Within PET-OMat-S (machine-learned potential), Cd3ZnTe3S in #25 (uniaxial [001] strain of +2%) is found to have a lowest zone-centre optic mode frequency (negative when imaginary) of 31.05 cm-1.